Calculated properties

According to DFT-PBE, a neutral Ni antisite on the Co site (Ni_{Co}) in CoNiSi (#216) (24-atom cell, from the pure elements) has a defect formation energy of -0.43 eV.

At the MACE-MPA-0 (machine-learned potential) level, BaSrHfZrO6 (#47) shows a volume of 14.8 Å³ per atom.